First-principles data

reaction Ru(acac)2(CO)2* + H* → Ru(acac)(CO)2* + Hacac* on Ru(0001) precovered with 5.0 H per nm², 1.59 nm² cell, Hacac: acetylacetone (enol), acac: acetylacetonate
functional: rev-vdW-DF2
remark: this method missed its lab check on clean surfaces' barriers; the search may have missed a lower arrangement of the layer; only an estimate, as no saddle converged; the clean surface's cell may differ in width; the clean surface's value is doubtful
change in transition-state energy from the clean surface, with both energies relative to the gas: 0.47 eV

Mo(CO)2* → Mo(CO)* + CO* on Mo(321) precovered with 10.8 N atoms/nm², periodic surface cell of 1.11 square nanometres
functional: optB88-vdW//rev-vdW-DF2
remark: the same calculation in rev-vdW-DF2 missed its lab check on clean surfaces' barriers; the layer has a lower arrangement that the search missed; the surface itself rearranges; the layer rearranges into a higher form than its reference, and a lower one may exist; the search may have missed a lower arrangement of the layer; only an estimate, as no saddle converged
change in transition-state energy from the clean surface, with both energies relative to the gas: 1.16 eV